First-principles data

| compound | space group | case | functional | remark | result |
|---|---|---|---|---|---|
| antimony sulfide | #167 | at p = 0.5 GPa | TM | - | median optical excitation energy 3.668 eV |
| Cs2TlCl5 | #107 | - | AM05 | - | median optical excitation energy 8.514 eV |
| CP2OSe2 | P212121 | - | r2SCAN+D3(BJ) | - | median optical excitation energy 3.614 eV |
| lead(II,IV) oxide | #55 | - | TPSS | - | median optical excitation energy 5.218 eV |
| HgBrI | #36 | - | LDA | - | median optical excitation energy 5.046 eV |
| anatase titania | - | -1% strain applied along the [100] axis | MS0 | - | median optical excitation energy 6.113 eV; strain energy per atom 1.079 meV per atom; uniaxial tensile stress (negative in compression) -2.788 GPa |
| LaYO3 | Pm-3m | - | PBEsol | - | median optical excitation energy 5.784 eV |
| LuAP | #160 | in the BiAlO3 lattice | Hartree-Fock | - | median optical excitation energy 19.80 eV |
| magnesium metasilicate post-perovskite | #63 | at p = 4.5 GPa | r2SCAN | - | median optical excitation energy 14.68 eV |
| SbGaO2Se | P4mm | -0.75% biaxial strain in the (001) plane | r2SCAN | - | median optical excitation energy 4.876 eV |
| ordered Cs0.5K0.5CaP | #99 | - | HSE06+BSE | - | median optical excitation energy 3.802 eV |
| hydrogen fluoride | #225 | at p = 1.5 GPa | r2SCAN-L | - | median optical excitation energy 7.610 eV |
| MgCdAgInS4 | #8 | shear strain of +1.8% between the [001] and [010] directions | MS0 | - | median optical excitation energy 6.210 eV |
| PbZrSe3 | #221 | - | SCAN+rVV10 | - | median optical excitation energy 2.178 eV |
| STO | #74 | - | MVS | - | median optical excitation energy 6.341 eV |
| calcium hydride fluoride | #59 | - | G0W0+BSE | - | median optical excitation energy 9.251 eV |
| YScIn2N4 | #119 | - | mBJ | - | median optical excitation energy 5.956 eV |
| B3 magnesium telluride | - | uniaxial strain ∥ [111]: -4.5%, transverse dimensions constant | LDA | - | median optical excitation energy 4.947 eV; strain energy per atom 12.97 meV per atom; uniaxial tensile stress (negative in compression) -2.827 GPa |
| InBiSb2S3Te3 | Pm | - | rev-vdW-DF2 | - | median optical excitation energy 1.906 eV |
| BaZrPbO5 | #15 | - | PBEsol | - | median optical excitation energy 6.017 eV; harmonic mean of the directional hole effective masses 0.699 m₀ |
| scandium sesquisulfide | #166 | - | TASK | - | median optical excitation energy 5.565 eV |
| bismuth oxysulfide | #58 | - | PBEsol | - | median optical excitation energy 4.032 eV |
| Na5InF8 | #166 | initialized in the R-3m phase | HSE06+BSE | - | median optical excitation energy 11.55 eV |
| TlAlPo2 | #140 | - | HSE06+BSE | - | median optical excitation energy 3.008 eV |
| magnesium boron nitride | #123 | -1% (001) biaxial strain | mBJ | - | median optical excitation energy 9.022 eV |
| thortveitite-type scandium pyrogermanate | - | - | mBJ | - | median optical excitation energy 10.10 eV |
| lead(II) telluride | #194 | +1% strain applied along the [0001] axis | TASK | - | median optical excitation energy 3.357 eV |
| AgGaSO | #5 | - | r2SCAN | doubtful: a label or description may not fit the structure that was computed | median optical excitation energy 6.274 eV |
| PtN2O2 | #166 | -1.2% strain applied along the [1-100] axis | rev-vdW-DF2 | - | median optical excitation energy 4.743 eV; strain energy per atom 1.175 meV per atom; uniaxial tensile stress (negative in compression) -2.122 GPa |
| 4H-tin(IV) sulfide | - | - | r2SCAN | - | median optical excitation energy 5.976 eV |
| HfSi3C4 | #38 | Imm2 chemical order, 42% hetero-pairs | r2SCAN | - | median optical excitation energy 5.955 eV; energy difference ΔE with respect to the Amm2 ordered configuration -0.001 meV per atom |
| AgP3O8 | #12 | - | r2SCAN | - | median optical excitation energy 12.67 eV |